Simulation summary

O12Te3W (P-1, no. 2)
functional: DFT-r2SCAN
average electron effective mass: 0.78 m_e

AlAs2LiNa2 (Ibam, no. 72)
functional: r2SCAN with spin–orbit coupling
valence-band spin splitting Δv: 0.00 meV
linear-in-k valence-band spin-splitting parameter: 0.00 eV Å
conduction-electron spin splitting: 0.00 meV
spin-splitting parameter α of the conduction band: 0.00 eV Å

Y2Se (P-3m1)
functional: DFT-HSE06
calculated band-gap energy: 0.00 eV

calcium zinc oxysulfide (Pnma, no. 62)
functional: DFT-r2SCAN
hull distance: 24 meV per atom
cohesive energy per atom: 4.41 eV per atom
crystal density: 3.62 g/cc
observed: CaZnOS (hexagonal, P63mc): density = 3.66 g/cm³ (calculated from lattice parameters)

ClGe2La3 (Immm, no. 71)
functional: DFT-r2SCAN
volume-normalized absorption cross section of a small nanosphere in water (400–700 nm): 15 μm²/μm³
volume-normalized absorption cross section of a small nanosphere in water (700–1350 nm): 7.7 μm²/μm³

In2Pt3Sn2 (C2/m, no. 12)
functional: DFT-r2SCAN
volume-normalized absorption cross section of a small nanosphere in water (400–700 nm): 17 μm²/μm³
volume-normalized absorption cross section of a small nanosphere in water (700–1350 nm): 5.3 μm²/μm³

Hf2Ni2InSb (I-42d)
functional: DFT-r2SCAN
principal component of the electric field gradient at the antimony site: 2.46 ×10²¹ V/m²
η of the EFG at Sb: 0.00
abs(CQ) for Sb: 32.3 MHz
highest-frequency Sb NQR line: 9.68 MHz

In6SnSr (Cmmm, no. 65)
functional: DFT-r2SCAN
width of the hyperbolic frequency range: 0.00 eV
mean interband ε″ (800–2500 nm): 80

Pu2H2Br3Cl (P3m1)
functional: DFT-HSE06
calculated lowest direct bandgap: 3.16 eV

Ag2CuGaZn (Imm2, no. 44)
functional: DFT-r2SCAN
modulus of elasticity in shear: 30.5 GPa
Young's modulus (Y): 83.3 GPa
negative ratio of transverse to axial strain: 0.37
crystal density: 8.88 g/cc
incompressibility K: 102 GPa
universal anisotropy factor AU: 3.3

AsPt8Y2 (Amm2, no. 38)
functional: DFT-r2SCAN
E_f: -0.85 eV per atom

CuO5SrTe (C2/c, no. 15)
functional: r2SCAN+U
mean atomic volume: 13.1 Å3/atom

CaGeZn (P63/mmc, no. 194)
functional: DFT-r2SCAN
solar absorptance αs (opaque): 48 %
fraction of daylight transmitted by a 10-nm-thick film: 15 %
width of the hyperbolic frequency range: 0.00 eV
mean interband ε″ (800–2500 nm): 9.1

In2PdZr (P4/mmm, no. 123)
functional: DFT-r2SCAN
elastic modulus c11: 160 GPa
elastic modulus c12: 87.0 GPa
elastic modulus c13: 98.4 GPa
elastic modulus c33: 147 GPa
elastic modulus c44: 75.6 GPa
elastic modulus c66: 53.4 GPa

NbTa6W (Cmmm, no. 65)
functional: DFT-r2SCAN
spectral position of the reflectivity minimum: 560 nm
reflectance at the dip: 42 %

Se4TiV (P2/m, no. 10)
functional: r2SCAN+rVV10
mean Bader atomic volume of titanium: 9.4 Å^3
mean Bader atomic volume of vanadium: 9.9 Å^3
mean Bader atomic volume of selenium: 26.9 Å^3